Computed values

SiCl2CH3* dissociation into CH3* and SiCl2* on Mo(110) by harmonic transition-state theory on optB88-vdW//rev-vdW-DF2 (remark: the same calculation in rev-vdW-DF2 missed its lab check on barriers; the barrier may be far too high, as the path may not begin at the reactant's lowest pose; further bonds break past the saddle) => log10 of the forward rate constant in s⁻¹ (200 °C) -12.7, log10 of the forward rate constant in s⁻¹ (300 °C) -8.3, log10 of the forward rate constant in s⁻¹ (400 °C) -5.2, log10 of the backward rate constant in s⁻¹ (300 °C, per site at unit coverages) -7.5
reaction Al(Me-amd)* → Al* + Me-amd* on Ru(0001), Me-amd: N,N'-dimethylacetamidinate by harmonic transition-state theory on optB88-vdW//rev-vdW-DF2 (remark: the same calculation in rev-vdW-DF2 missed its lab check on barriers) => log10 of the forward rate constant in s⁻¹ (200 °C) 7.3, log10 of the forward rate constant in s⁻¹ (300 °C) 8.5, log10 of the forward rate constant in s⁻¹ (400 °C) 9.4, log10 of the backward rate constant in s⁻¹ (300 °C, per site at unit coverages) 9.0